Computed values

According to rev-vdW-DF2, SiCl₂F₂/CoSi₂(110) with mixed Co/Si termination (remark: this method missed its lab check) has an E_ad (negative = bound) of -0.34 eV and a ΔE_form (ref. HF(g), SiH₄(g), HCl(g), H₂(g)) of -4.47 eV. At the LAK on r2SCAN geometries level, an O atom (bonded to 1 In and 2 Ga; 3.12 Å from the defect) (the lower in coupling of 2 such) at interstitial H (charge -1; as a hydroxyl; nearest metals Ga at 2.4 Å, In at 2.6 Å, Ga at 2.7 Å, Ga at 2.9 Å and Ga at 2.9 Å) in amorphous indium-gallium oxide (1:5 In:Ga) (remark: such values missed their lab check; a learned potential made the glass; metals trap two of the electrons, and in HSE06 such forms are almost never as stable as charge +1) shows a C_Q(¹⁷O) of 2.78 MHz. At the r2SCAN level, an In atom (bonded to 6 O at 2.17 to 2.34 Å) in amorphous indium-zinc oxide (1:2 In:Zn) (defect-free quenched configuration #7) (remark: such values missed their lab check, which had only other elements; a learned potential made the glass) shows a quadrupole coupling constant C_Q of ¹¹⁵In of 103 MHz and an asymmetry η_Q of the quadrupole coupling tensor of 0.56. At the optB88-vdW//rev-vdW-DF2 level, H2O2 adsorbed on Co(0001) (remark: the same calculation in rev-vdW-DF2 missed its lab check on binding energies; some starts fell apart, so it may be short-lived) shows a ΔG_ads (harmonic approximation, 200 °C, 10 Pa) of 0.49 eV, a ΔG_ads (harmonic approximation, 300 °C, 10 Pa) of 0.71 eV and a ΔG_ads (harmonic approximation, 400 °C, 10 Pa) of 0.93 eV. At the PBEsol on HSE06 geometries level, an N dangling bond (backed by two Si and one Al) with Se in place of the N (charge 0; 1.4 Å into the amorphous Si3N4 from the interface at the metal face (0001) of Al0.25Ga0.75N; nearest its centre are Se at 0.0 Å, Si at 2.3 Å and Si at 2.3 Å) in a stack of Si3N4 on the polar faces of Al0.25Ga0.75N (remark: atoms' shifts narrowly missed their lab check; one small model of the interface) shows an initial-state shift in the 1s binding energy of one nitrogen atom caused by the defect centered 3.2 Å away of 0.05 eV, a defect-induced N 1s XPS binding energy shift in the initial-state approximation for the one atom of the lower-valued of 2 types located 3.3 Å from the center of the defect of 0.06 eV, a defect-induced N 1s core-level binding energy shift (initial-state approximation, single atom at 3.3 Å from the defect centre, higher-valued of 2 groups there) of 0.12 eV, an initial-state shift in the 2p binding energy of one silicon atom caused by the defect centered 3.3 Å away of 0.16 eV, a defect-induced N 1s XPS binding energy shift in the initial-state approximation for the one atom of the lower-valued of 2 types located 3.4 Å from the center of the defect of -0.12 eV and a defect-induced N 1s core-level binding energy shift (initial-state approximation, single atom at 3.4 Å from the defect centre, higher-valued of 2 groups there) of 0.04 eV. According to rev-vdW-DF2, a bilayer of H-MoSeTe (Se-Mo-Te from the bottom) on H-MoSeTe (Te-Mo-Se from the bottom) in AbA AbA stacking (site letters run upward through the stack, cations lowercase and anions uppercase) (remark: not checked against measurements; sensitive to the choice of valence shells) has a total energy minus that of the AbA BcB stacking sequence of 91.54 meV per unit cell and a vertical separation between the closest atomic planes of neighboring layers of 3.756 Å. At the level of a collision-limit estimate on PBE0-D3(BJ), the gas-phase reaction [Y(NMe2)3]2 → 2 Y(NMe2)3 (remark: not checked against measurements) shows an upper limit of log10 k∞ (k∞ in s⁻¹) at 200 °C of -7.8, an upper limit of log10 k∞ (k∞ in s⁻¹) at 300 °C of -3.1 and an upper limit of log10 k∞ (k∞ in s⁻¹) at 400 °C of 0.2. According to r2SCAN molecular dynamics, one impact of a neutral 25 eV Xe atom on adsorbate-free Mo(110) (impact along the surface normal, target point offset 0.1 Å from the highest Mo, initial lateral distances 0.10 Å to top Mo and 1.47 Å to subsurface Mo (2.1 Å deep), substrate temperature 0 K, depths referenced to the highest host atom, positive inward) (remark: the total energy wasn't well conserved; one trajectory, not a mean) has a ΔE_pot(t = 450.8 fs) of 7.94 eV and a ΔE_pot(t = 534.8 fs) of 5.64 eV. According to r2SCAN, a Zn atom (neighbours O at 1.92, 1.96 and 1.99 Å; H at 1.77 Å; nearest metal Zn at 2.80 Å; 1.77 Å from the defect) at an O vacancy holding one H (charge +1; as H on metal; the missing O was bonded to 1 In and 2 Zn; nearest metals Zn at 1.8 Å, Zn at 1.9 Å, In at 2.0 Å, In at 3.2 Å and In at 3.7 Å) in amorphous indium-zinc oxide (5:1 In:Zn) (remark: not checked against measurements; a learned potential made the glass; without the cell's charged background, about 0.2 eV higher per unit of positive charge; with the core hole its sign may differ) has a Zn 1s XPS binding energy shift (initial-state approximation) referenced to the mean of all Zn sites in the defect-free film of 0.69 eV and a change in the atom's initial-state Zn 1s binding energy on introducing the defect of 1.12 eV. According to ωB97M-V/SMD//B3LYP-D4, the aqueous cleavage of the Ga-O bond of GaCl2(H2O)-OGa(OH)2(H2O) (a cluster model of Ga2O3) by OH⁻ (3 further explicit waters, etchant at 1 mol/L, hydrolysis) (remark: this method missed its lab check; includes the metal's uptake of water; the metal may hold too few waters; forms with a further bridge, which can be much lower, were left out) has an electronic energy of the reactant complex relative to the isolated reactants of -154.8 kJ/mol, an electronic activation energy ΔE‡ for breaking the Ga–O bond, referenced to infinitely separated reactants of -128.3 kJ/mol and an electronic energy change from the isolated reactants to the product complex of -144.0 kJ/mol. At the r2SCAN level, an In atom (bonded to 5 O at 2.07 to 2.23 Å) in amorphous mixed oxide of indium, gallium and zinc in the atomic proportions 3:1:1 (defect-free quenched configuration #6) (remark: such values missed their lab check, which had only other elements; a learned potential made the glass) shows a quadrupole coupling constant C_Q of ¹¹⁵In of -160 MHz and an asymmetry η_Q of the quadrupole coupling tensor of 0.08. At the optB88-vdW//rev-vdW-DF2 level, SiHCl₂ at Ni-terminated Ni₂Si(100) (δ phase, b < a < c axis convention) precovered by 2.9 CH₂CHCH₂ per nm² (1.05 nm² surface supercell) (remark: the same calculation in rev-vdW-DF2 missed its lab check on clean surfaces) shows a formation energy relative to HCl(g), SiH₄(g) and H₂(g) of -2.76 eV and a change in adsorption energy relative to the clean surface (positive = weaker binding) of 0.48 eV. At the transition-state theory on HSE06-D3(BJ)//r2SCAN+rVV10 level, the reaction O-SiMe2Cl* + H2O → O-SiMe2(OH)* + HCl (co-reactant's ligand exchange; following O-H* + SiMe2Cl2 → O-SiMe2Cl* + HCl; the grafted Si is bonded to one O of the surface) on amorphous SiO2 with 4.1 OH per nm² (1.45 nm² cell) (remark: r2SCAN+rVV10 missed its lab check on barriers; one patch of a glass that a learned potential made) shows a common logarithm of the reaction rate in s⁻¹ per open site under 1 Torr of reactant gas at 100 °C of -7.5, a common logarithm of the reaction rate in s⁻¹ per open site under 1 Torr of reactant gas at 200 °C of -5.7, a common logarithm of the reaction rate in s⁻¹ per open site under 1 Torr of reactant gas at 300 °C of -4.6, a common logarithm of the reaction rate in s⁻¹ per open site under 1 Torr of reactant gas at 400 °C of -3.8, a log10 of the rate constant (s⁻¹) for reaction from the adsorbed state at 100 °C of -4.1 and a log10 of the rate constant (s⁻¹) for reaction from the adsorbed state at 200 °C of -1.2. At the ωB97M-V/C-PCM//B3LYP-D4 level, oxidation of the Si-H bond of SiH(SiH₃)₂-H by H₂O₂ in HF-containing aqueous solution, SiH(SiH₃)₂-H modelling Si (extra explicit H2O: 3, etchant: 1 M and preassociated, oxidation: single-step) (remark: this method missed its lab check; the change with temperature is unreliable) shows a log10(k_Eyring/s⁻¹) per bond at 80 °C with 1 mol/L pre-associated etchant of -10.9. At the LAK with a full core hole on r2SCAN geometries level, an O atom (neighbours Zn at 1.91 Å (which has 4 O), In at 2.09 Å (5 O), In at 2.11 Å (5 O); 2.46 Å from the defect) at an O vacancy (charge 0; the missing O was bonded to 2 In and 1 Ga; nearest metals Ga at 1.5 Å, In at 1.7 Å, In at 2.5 Å, Ga at 2.8 Å and Zn at 3.1 Å) in amorphous mixed oxide of indium, gallium and zinc in the atomic proportions 2:3:1 (1 eV line broadening, absolute energy scale set by the measured peak of ZnO) (remark: such values missed their lab check; a learned potential made the glass) shows a X-ray absorption onset E_onset at the O K edge (0.25 Mb criterion) of 531.51 eV, a normalized first moment of the O K-edge XAS spectrum over 528–548 eV of 538.28 eV, a photon energy of the 1st of 5 absorption maxima at the oxygen K edge of 533.2 eV, an energy of the 2nd of 5 maxima in the oxygen K-edge X-ray absorption spectrum of 536.9 eV, an O K-edge XAS peak energy E_peak (3rd of 5) of 539.7 eV and an O K-edge XAS peak position (4th of 5 peaks) of 544.4 eV. According to LAK ΔSCF on r2SCAN geometries, an In atom (with a share of the trapped electrons; neighbours O at 2.07, 2.40, 2.41 and 2.46 Å; nearest metal In at 3.00 Å; 1.59 Å from the defect) at an O vacancy (charge 0; the missing O was bonded to 3 In and 1 Zn; nearest metals In at 1.6 Å, In at 2.1 Å, In at 2.4 Å, Zn at 2.7 Å and In at 3.7 Å) in amorphous indium-zinc oxide (2:1 In:Zn) (remark: not checked against measurements; a learned potential made the glass; it may ionize in a larger cell) has a XPS chemical shift ΔE_b of the In 3d level relative to its mean in the defect-free film of -0.48 eV.